At the DFT (PBEsol) level, Li incorporated on the Pd sublattice in Pt3Pd2 (space group C2/m) (site fraction 1/12) shows an a-axis length of 8.653 Å, a cell length b of 3.890 Å, a lattice constant c of 6.129 Å, a mean dopant-site bond length (CN = 12) of 2.717 Å and a per-atom volume change ΔV/V0 of -0.614 %.
According to DFT-LDA, C substituting for As (next to 1 B) in AlBAs2 (space group R3m) (1 in 14) has an a-axis length of 3.581 Å, a lattice constant c of 18.21 Å, a d_avg (doped site to nearest atom) of 1.569 Å and a per-atom volume change ΔV/V0 of -4.963 %.
Experimentally, HgTe (F-43m) has a = 6.453 Å (zincblende, 300 K). According to DFT (PBE), zinc-blende mercury telluride has an a-axis length of 6.657 Å.
According to r2SCAN meta-GGA, S incorporated on the Sb sublattice (next to 4 Al) in GaAl5P4Sb2 (space group P1) (site fraction 1/4) has an a-axis length of 4.011 Å, a cell length b of 6.553 Å, a lattice constant c of 10.48 Å, a mean dopant-site bond length (CN = 4) of 2.456 Å and a per-atom volume change ΔV/V0 of -2.970 %.
According to DFT (PBE), B incorporated on the N sublattice (site 1 of 2) in Hf5C2N3 (space group C2/m) (site fraction 1/9) has an a-axis length of 10.80 Å, a cell length b of 3.254 Å, a lattice constant c of 7.971 Å, a mean dopant-site bond length (CN = 6) of 2.311 Å and a per-atom volume change ΔV/V0 of 1.269 %.
At the DFT (PBEsol) level, Na3AlGeSe (space group Cc) shows an a-axis length of 9.338 Å, a cell length b of 13.76 Å and a lattice constant c of 6.122 Å.
According to DFT (PBEsol), YScAl4N6 (space group Cm) has an a-axis length of 5.707 Å, a cell length b of 9.966 Å and a lattice constant c of 5.042 Å.
According to DFT (PBEsol), C substituting for N (site 1 of 4) in In3AlN4 (space group R3m) (1 in 16) has an a-axis length of 3.406 Å, a lattice constant c of 33.91 Å, a mean dopant-site bond length (CN = 4) of 2.143 Å and a per-atom volume change ΔV/V0 of 0.390 %.
According to DFT (PBEsol), I incorporated on the S sublattice (next to 1 Cd and 3 Zn) in ordered Cd0.5Zn0.5S (space group P3m1) (5.56% I-doped) has an a-axis length of 3.995 Å, a lattice constant c of 6.582 Å, a mean dopant-site bond length (CN = 4) of 2.859 Å and a per-atom volume change ΔV/V0 of 3.716 %.
At the r2SCAN meta-GGA level, In4S5Se (space group C2) shows an a-axis length of 11.55 Å, a cell length b of 6.641 Å and a lattice constant c of 7.145 Å.
According to r2SCAN meta-GGA, TlIn (space group R-3m) has an a-axis length of 3.410 Å and a lattice constant c of 16.81 Å.
At the DFT (PBE) level, O incorporated on the N sublattice (next to 1 Ge and 2 Si) in ordered Ge0.5Si2.5N4 (space group I-4) (site fraction 1/16) shows an a-axis length of 6.574 Å, a lattice constant c of 6.684 Å, a mean dopant-site bond length (CN = 3) of 1.899 Å and a per-atom volume change ΔV/V0 of 1.687 %.
According to DFT (PBEsol), HfTi3CN (space group Amm2) has an a-axis length of 3.117 Å, a cell length b of 6.983 Å and a lattice constant c of 7.283 Å.
At the DFT (PBE) level, Zn incorporated on the Al sublattice in Ti3Nb3Al2C4 (space group P-3m1) (16.7% Zn-doped) shows an a-axis length of 3.108 Å, a lattice constant c of 18.90 Å, a mean dopant-site bond length (CN = 12) of 3.005 Å and a per-atom volume change ΔV/V0 of 0.112 %.
According to DFT (PBE), Sr incorporated on the Ba sublattice in ordered BaHf0.5Zr0.5O3 (space group P4/mmm) (site fraction 1/8) has an a-axis length of 4.209 Å, a lattice constant c of 8.421 Å, a mean dopant-site bond length (CN = 12) of 2.951 Å and a per-atom volume change ΔV/V0 of -0.492 %.
At the DFT (PBE) level, S incorporated on the N sublattice in Ca2InN (space group P2_1/m) (site fraction 1/8) shows an a-axis length of 3.571 Å, a cell length b of 5.069 Å, a lattice constant c of 10.30 Å, a mean dopant-site bond length (CN = 6) of 2.709 Å and a per-atom volume change ΔV/V0 of 2.493 %.
According to PBE+D3(BJ), ordered InTe0.25Se0.25S0.5 (space group P3m1) has an a-axis length of 4.034 Å and a lattice constant c of 32.95 Å.
At the r2SCAN meta-GGA level, Zn substituting for Bi in NaBiF4 (space group R-3m) (1 in 4) shows an a-axis length of 4.001 Å, a lattice constant c of 18.10 Å, a mean dopant-site bond length (CN = 8) of 2.295 Å and a per-atom volume change ΔV/V0 of -5.888 %.
Experiment gives PdSb2 (Pa-3) a = 6.45 Å (C2 (pyrite type), diffraction). At the DFT (PBEsol) level, PdSb2 (space group Pa-3) shows an a-axis length of 6.461 Å.
At the DFT-LDA level, Ge incorporated on the Sb sublattice (site 1 of 2) in Ga3AsSb2 (space group P3m1) (+3% (0001) biaxial strain ({111} of the parent cubic lattice), 1 out of 8 replaced) shows an a-axis length of 4.308 Å, a lattice constant c of 10.01 Å, a mean dopant-site bond length (CN = 4) of 2.454 Å and a per-atom volume change ΔV/V0 of -0.876 %.
According to DFT (PBEsol), Cd incorporated on the In sublattice (site 1 of 3) in Au2In3Sb (space group R3m) (site fraction 1/12) has an a-axis length of 4.635 Å, a mean dopant-site bond length (CN = 10) of 3.102 Å and a per-atom volume change ΔV/V0 of -0.453 %.
At the DFT (PBEsol) level, Ga incorporated on the Si sublattice (site 1 of 7) in Ge5Si7 (space group Cm) (7.14% Ga-doped) shows an a-axis length of 20.41 Å, a cell length b of 3.912 Å, a lattice constant c of 6.798 Å, a mean dopant-site bond length (CN = 4) of 2.425 Å and a per-atom volume change ΔV/V0 of 0.554 %.
According to DFT (PBEsol), Pb incorporated on the In sublattice (site 2 of 3) in In3Ga4P7 (space group P1) (site fraction 1/6) has an a-axis length of 3.981 Å, a cell length b of 6.933 Å, a lattice constant c of 12.02 Å, a mean dopant-site bond length (CN = 4) of 2.670 Å and a per-atom volume change ΔV/V0 of 1.618 %.
According to DFT (PBEsol), Ga2AlPAs2 (space group P3m1) has an a-axis length of 3.957 Å, a lattice constant c of 9.690 Å, a crystal density of 4.389 g/cm³, a ⟨dNN⟩ of 2.406 Å and a shortest interatomic distance d_min of 2.366 Å.
As measured, MoN (hexagonal) has a density of 9.2 g/cm³ (298 K). At the DFT (PBEsol) level, MoN (space group P63/mmc) shows an a-axis length of 2.831 Å, a lattice constant c of 11.30 Å, a crystal density of 9.307 g/cm³, a ⟨dNN⟩ of 2.146 Å and a shortest interatomic distance d_min of 2.130 Å.
At the DFT (PBEsol) level, BaCa2S3 (space group P-3m1) shows an a-axis length of 4.149 Å, a lattice constant c of 10.23 Å, a crystal density of 3.416 g/cm³, a ⟨dNN⟩ of 2.904 Å and a shortest interatomic distance d_min of 2.865 Å.
According to DFT (PBE), HfNbCN (space group P4/mmm) has an a-axis length of 3.180 Å and a lattice constant c of 4.551 Å.
In the lab, Nb2AlC (P63/mmc) shows a = 3.1, c = 13.8 Å (MAX phase). According to r2SCAN meta-GGA, 211 MAX phase Nb2AlC has an a-axis length of 3.103 Å and a lattice constant c of 13.95 Å.
In the lab, K (Im-3m) shows a = 5.33 Å (bcc, 300 K) and a density of 860 kg/m³ (at STP). At the DFT (PBE) level, K (space group Im-3m) shows an a-axis length of 5.241 Å, a crystal density of 0.902 g/cm³, a ⟨dNN⟩ of 4.539 Å and a shortest interatomic distance d_min of 4.539 Å.
According to DFT (PBEsol), Li2AgAuO2 (space group Fmmm) has an a-axis length of 3.840 Å, a cell length b of 12.56 Å and a lattice constant c of 13.03 Å.
At the DFT (PBE) level, ordered Ge0.9Si0.1 (space group Cm) shows an a-axis length of 7.026 Å, a cell length b of 4.057 Å and a lattice constant c of 16.71 Å.
According to r2SCAN meta-GGA, SrMg2Bi2 (space group P-3m1) has an a-axis length of 4.811 Å and a lattice constant c of 7.989 Å.